Calculated properties

an isolated pair of neutral As and Nb atoms, lowest electronic state found, the interaction energy over the bare nuclei's repulsion by scalar-relativistic r2SCAN (remark: not checked against measurements) => screening function at an interatomic distance of 2.2 Å -0.000362
Na + In system (two neutral atoms in free space), Φ = V/V$_{C}$, with V$_{C}$ the bare-nucleus Coulomb repulsion, lowest electronic state found by scalar-relativistic r2SCAN (remark: not checked against measurements) => screening function at an interatomic distance of 1.1 Å 0.00872, screening function at an interatomic distance of 1.2 Å 0.00614, screening function at an interatomic distance of 1.3 Å 0.00438, screening function at an interatomic distance of 1.4 Å 0.00318, screening function at an interatomic distance of 1.5 Å 0.00234, screening function at an interatomic distance of 1.6 Å 0.00175
an isolated pair of neutral Tc and Cd atoms, lowest electronic state found, the interaction energy over the bare nuclei's repulsion by scalar-relativistic r2SCAN (remark: not checked against measurements; r2SCAN's free Tc atom has a configuration that isn't the lowest in CCSD(T)) => screening function at an interatomic distance of 1.8 Å 0.000501, screening function at an interatomic distance of 2 Å 0.000220, screening function at an interatomic distance of 2.2 Å 7.21e-05, screening function at an interatomic distance of 2.4 Å -7.04e-06, screening function at an interatomic distance of 2.6 Å -4.07e-05
Ar + Ca system (two neutral atoms in free space), Φ = V/V$_{C}$, with V$_{C}$ the bare-nucleus Coulomb repulsion, lowest electronic state found by scalar-relativistic r2SCAN (remark: not checked against measurements) => screening function at an interatomic distance of 0.2 Å 0.274, screening function at an interatomic distance of 0.25 Å 0.220, screening function at an interatomic distance of 0.3 Å 0.178, screening function at an interatomic distance of 0.35 Å 0.142, screening function at an interatomic distance of 0.4 Å 0.116, screening function at an interatomic distance of 0.45 Å 0.0958
Be + Lu system (two neutral atoms in free space), Φ = V/V$_{C}$, with V$_{C}$ the bare-nucleus Coulomb repulsion, lowest electronic state found by scalar-relativistic r2SCAN (remark: not checked against measurements) => screening function at an interatomic distance of 0.15 Å 0.312, screening function at an interatomic distance of 0.2 Å 0.230, screening function at an interatomic distance of 0.25 Å 0.174, screening function at an interatomic distance of 0.3 Å 0.135, screening function at an interatomic distance of 0.35 Å 0.107, screening function at an interatomic distance of 0.4 Å 0.0858
an isolated pair of neutral Na and Ar atoms, lowest electronic state found, the interaction energy over the bare nuclei's repulsion by scalar-relativistic r2SCAN (remark: not checked against measurements) => screening function at an interatomic distance of 0.9 Å 0.0253, screening function at an interatomic distance of 1 Å 0.0201, screening function at an interatomic distance of 1.1 Å 0.0162, screening function at an interatomic distance of 1.2 Å 0.0128, screening function at an interatomic distance of 1.3 Å 0.00984, screening function at an interatomic distance of 1.4 Å 0.00739
an isolated pair of neutral Ar and Ta atoms, lowest electronic state found, the interaction energy over the bare nuclei's repulsion by scalar-relativistic r2SCAN (remark: not checked against measurements; lacks spin-orbit coupling, which matters here) => screening function at an interatomic distance of 1 Å 0.00747, screening function at an interatomic distance of 1.1 Å 0.00542, screening function at an interatomic distance of 1.2 Å 0.00394, screening function at an interatomic distance of 1.3 Å 0.00288, screening function at an interatomic distance of 1.4 Å 0.00210, screening function at an interatomic distance of 1.5 Å 0.00153
an isolated pair of neutral Mg and Cr atoms, lowest electronic state found, the interaction energy over the bare nuclei's repulsion by scalar-relativistic r2SCAN (remark: not checked against measurements) => screening function at an interatomic distance of 1.6 Å 0.00265, screening function at an interatomic distance of 1.8 Å 0.00151, screening function at an interatomic distance of 2 Å 0.000752, screening function at an interatomic distance of 2.2 Å 0.000253, screening function at an interatomic distance of 2.4 Å -5.93e-05, screening function at an interatomic distance of 2.6 Å -0.000234
Be + Pt system (two neutral atoms in free space), Φ = V/V$_{C}$, with V$_{C}$ the bare-nucleus Coulomb repulsion, lowest electronic state found by scalar-relativistic r2SCAN (remark: not checked against measurements) => screening function at an interatomic distance of 0.45 Å 0.0684, screening function at an interatomic distance of 0.5 Å 0.0555, screening function at an interatomic distance of 0.6 Å 0.0375
B + Na system (two neutral atoms in free space), Φ = V/V$_{C}$, with V$_{C}$ the bare-nucleus Coulomb repulsion, lowest electronic state found by scalar-relativistic r2SCAN (remark: not checked against measurements) => screening function at an interatomic distance of 0.05 Å 0.717, screening function at an interatomic distance of 0.07 Å 0.643, screening function at an interatomic distance of 0.1 Å 0.550, screening function at an interatomic distance of 0.125 Å 0.484, screening function at an interatomic distance of 0.15 Å 0.427, screening function at an interatomic distance of 0.2 Å 0.339
Tc + Pt system (two neutral atoms in free space), Φ = V/V$_{C}$, with V$_{C}$ the bare-nucleus Coulomb repulsion, lowest electronic state found by scalar-relativistic r2SCAN (remark: not checked against measurements) => screening function at an interatomic distance of 0.9 Å 0.00762, screening function at an interatomic distance of 1 Å 0.00510
Mo + Tc system (two neutral atoms in free space), Φ = V/V$_{C}$, with V$_{C}$ the bare-nucleus Coulomb repulsion, lowest electronic state found by scalar-relativistic r2SCAN (remark: not checked against measurements; r2SCAN's free Tc atom has a configuration that isn't the lowest in CCSD(T)) => screening function at an interatomic distance of 1.6 Å 0.000142, screening function at an interatomic distance of 1.8 Å -0.000146, screening function at an interatomic distance of 2 Å -0.000213